Computed values

Formula  Symmetry  Case  Method  Result
molybdenum (Mo)  Im-3m  under a constant hydrostatic pressure of 4 GPa, in tension along [100], other stresses relaxed, stress and strain counted from the hydrostatic state  r2SCAN meta-GGA  true tensile stress (at 15% tensile strain) 31.6 GPa
aluminium nitride (AlN)  P63mc  wurtzite structure, in tension along [10-10], other stresses relaxed  r2SCAN meta-GGA  true tensile stress (at 15% tensile strain) 43.2 GPa; true tensile stress (at 15.6% tensile strain) 43.2 GPa